When Mn<sub>2</sub>Ni<sub>4</sub>GaGe (R-3m) (transition: Curie) is calculated with PBE force theorem, the θ<sub>CW</sub> (magnetic force theorem) is 571 K, the energy width of the spin-wave dispersion within the force-theorem approach is 94 meV and the spin-wave stiffness constant (magnetic force theorem) is 293 meV Å².
We ran PBE force theorem on Mn<sub>3</sub>Ni<sub>8</sub>Sb<sub>5</sub> (Pm-3m) (transition: Curie) and found that its θ<sub>CW</sub> (magnetic force theorem) is 336 K, its energy width of the spin-wave dispersion within the force-theorem approach is 72 meV and its spin-wave stiffness constant (magnetic force theorem) is 78 meV Å².
We ran PBE force theorem on CsHgCoF<sub>6</sub> (I-4m2) (transition: Néel) and found that its θ<sub>CW</sub> (magnetic force theorem) is -261 K, its energy width of the spin-wave dispersion within the force-theorem approach is 41 meV and its magnon velocity from the magnetic force theorem is 26.1 km s⁻¹.
When FePdCu (Imm2) (transition: Curie) is calculated with PBE force theorem, the θ<sub>CW</sub> (magnetic force theorem) is 1162 K, the energy width of the spin-wave dispersion within the force-theorem approach is 263 meV and the spin-wave stiffness constant (magnetic force theorem) is 507 meV Å².
When Mn<sub>4</sub>Sc<sub>3</sub>N<sub>8</sub> (R-3m) (transition: Curie) is calculated with PBE force theorem, the θ<sub>CW</sub> (magnetic force theorem) is 23 K.
We ran PBE force theorem on RbCr5Te4Se4 (C2/m) (transition: Curie) and found that its θ<sub>CW</sub> (magnetic force theorem) is 250 K, its energy width of the spin-wave dispersion within the force-theorem approach is 69 meV and its spin-wave stiffness constant (magnetic force theorem) is 120 meV Å².
When Mn<sub>2</sub>Fe<sub>3</sub>Co (P4/nmm) (transition: Néel) is calculated with PBE force theorem, the θ<sub>CW</sub> (magnetic force theorem) is 501 K.
When NiMnF<sub>6</sub> (R-3) (transition: Curie) is calculated with PBE force theorem, the θ<sub>CW</sub> (magnetic force theorem) is -105 K. In the lab, NiMnF6 (R-3) shows a Curie-Weiss temperature of 44 K (LiSbF6 type).
When LiMnPdGe (F-43m) (transition: Curie) is calculated with PBE force theorem, the θ<sub>CW</sub> (magnetic force theorem) is 941 K, the energy width of the spin-wave dispersion within the force-theorem approach is 150 meV and the spin-wave stiffness constant (magnetic force theorem) is 342 meV Å².
We ran PBE force theorem on MnFeIr<sub>4</sub> (P4/mmm) (transition: Néel) and found that its θ<sub>CW</sub> (magnetic force theorem) is -849 K, its energy width of the spin-wave dispersion within the force-theorem approach is 215 meV and its magnon velocity from the magnetic force theorem is 33.3 km s⁻¹.
When Fe2O3 (C2) (transition: Curie) is calculated with PBE force theorem, the θ<sub>CW</sub> (magnetic force theorem) is -2393 K. Experiment gives Fe2O3 (α, R-3c) a Curie-Weiss temperature of -2940 K (from susceptibility well above the Néel temperature).
We ran PBE force theorem on Cr<sub>5</sub>O<sub>8</sub> (C2/m) (transition: Curie) and found that its θ<sub>CW</sub> (magnetic force theorem) is -149 K, its energy width of the spin-wave dispersion within the force-theorem approach is 178 meV and its spin-wave stiffness constant (magnetic force theorem) is 139 meV Å².
We ran PBE force theorem on FeVF<sub>8</sub> (P2<sub>1</sub>) (transition: Néel) and found that its θ<sub>CW</sub> (magnetic force theorem) is -844 K, its energy width of the spin-wave dispersion within the force-theorem approach is 116 meV and its magnon velocity from the magnetic force theorem is 45.4 km s⁻¹.
We ran PBE force theorem on CaMn<sub>2</sub>Ge<sub>2</sub> (I4/mmm) (transition: Néel) and found that its θ<sub>CW</sub> (magnetic force theorem) is 806 K.
When K<sub>2</sub>Be<sub>2</sub>MnS<sub>4</sub> (C2/c) (transition: Néel) is calculated with PBE force theorem, the θ<sub>CW</sub> (magnetic force theorem) is -1553 K, the energy width of the spin-wave dispersion within the force-theorem approach is 185 meV and the magnon velocity from the magnetic force theorem is 75.9 km s⁻¹.
When MnCoNiGe (F-43m) (transition: Curie) is calculated with PBE force theorem, the θ<sub>CW</sub> (magnetic force theorem) is 613 K, the energy width of the spin-wave dispersion within the force-theorem approach is 316 meV and the spin-wave stiffness constant (magnetic force theorem) is 255 meV Å².
When MnNiGe (F-43m) (transition: Curie) is calculated with PBE force theorem, the θ<sub>CW</sub> (magnetic force theorem) is 939 K, the energy width of the spin-wave dispersion within the force-theorem approach is 208 meV and the spin-wave stiffness constant (magnetic force theorem) is 455 meV Å².
When Rb<sub>2</sub>MnPdF<sub>6</sub> (P4/mmm) (transition: Néel) is calculated with PBE force theorem, the θ<sub>CW</sub> (magnetic force theorem) is -297 K, the energy width of the spin-wave dispersion within the force-theorem approach is 452 meV and the magnon velocity from the magnetic force theorem is 34.2 km s⁻¹.
We ran PBE force theorem on MnRhAs (Pnma) (transition: Curie) and found that its θ<sub>CW</sub> (magnetic force theorem) is 717 K, its energy width of the spin-wave dispersion within the force-theorem approach is 182 meV and its spin-wave stiffness constant (magnetic force theorem) is 279 meV Å².
We ran PBE force theorem on Cs<sub>2</sub>MnPdCl<sub>6</sub> (P4/mmm) (transition: Néel) and found that its θ<sub>CW</sub> (magnetic force theorem) is -132 K, its energy width of the spin-wave dispersion within the force-theorem approach is 393 meV and its magnon velocity from the magnetic force theorem is 30.1 km s⁻¹.
When MnNbO<sub>4</sub> (I4<sub>1</sub>md) (transition: Curie) is calculated with PBE force theorem, the θ<sub>CW</sub> (magnetic force theorem) is -78 K. Experiment gives MnNbO4 (rutile, P42/mnm) a Curie-Weiss temperature of -60 K (fit 78 to 295 K, magnetic susceptibility).
When MnFeCo<sub>3</sub> (R3m) (transition: Curie) is calculated with PBE force theorem, the θ<sub>CW</sub> (magnetic force theorem) is 1498 K, the energy width of the spin-wave dispersion within the force-theorem approach is 919 meV and the spin-wave stiffness constant (magnetic force theorem) is 402 meV Å².
We ran PBE force theorem on Fe<sub>2</sub>Ga<sub>9</sub> (I4/mmm) (transition: Néel) and found that its θ<sub>CW</sub> (magnetic force theorem) is 91 K, its energy width of the spin-wave dispersion within the force-theorem approach is 127 meV and its magnon velocity from the magnetic force theorem is 28.3 km s⁻¹.
When Mg3Mn2TiO6 (C2) (transition: Curie) is calculated with PBE force theorem, the θ<sub>CW</sub> (magnetic force theorem) is -485 K.
When YMnGa (P-62m) (transition: Néel) is calculated with PBE force theorem, the θ<sub>CW</sub> (magnetic force theorem) is -495 K.
When HfMnCo<sub>2</sub>H (Immm) (transition: Curie) is calculated with PBE force theorem, the θ<sub>CW</sub> (magnetic force theorem) is 686 K.
We ran PBE force theorem on MgMnCl4 (Fdd2) (transition: Néel) and found that its θ<sub>CW</sub> (magnetic force theorem) is -241 K, its energy width of the spin-wave dispersion within the force-theorem approach is 22 meV and its magnon velocity from the magnetic force theorem is 9.3 km s⁻¹.
We ran LDA force theorem on KPdCrF<sub>6</sub> (R-3m) (transition: Néel) and found that its θ<sub>CW</sub> (magnetic force theorem) is -159 K, its energy width of the spin-wave dispersion within the force-theorem approach is 362 meV and its magnon velocity from the magnetic force theorem is 31.0 km s⁻¹.
When Cu5F14 (P-1) (transition: Curie) is calculated with PBE force theorem, the θ<sub>CW</sub> (magnetic force theorem) is -269 K and the energy width of the spin-wave dispersion within the force-theorem approach is 340 meV.
We ran PBE force theorem on Fe<sub>7</sub>P (Im-3m) (transition: Curie) and found that its θ<sub>CW</sub> (magnetic force theorem) is 1541 K, its energy width of the spin-wave dispersion within the force-theorem approach is 722 meV and its spin-wave stiffness constant (magnetic force theorem) is 140 meV Å².
When Fe<sub>3</sub>Rh (Fm-3m) (transition: Curie) is calculated with PBE force theorem, the θ<sub>CW</sub> (magnetic force theorem) is 1757 K, the energy width of the spin-wave dispersion within the force-theorem approach is 609 meV and the spin-wave stiffness constant (magnetic force theorem) is 425 meV Å².
We ran PBE force theorem on MnFeO<sub>4</sub> (I4<sub>1</sub>md) (transition: Curie) and found that its θ<sub>CW</sub> (magnetic force theorem) is -886 K.